Computed values

With PET-OMat-S (machine-learned potential), we obtain for MoN2W [P-3m1, no. 164] a volume of 10.1 Å³/atom.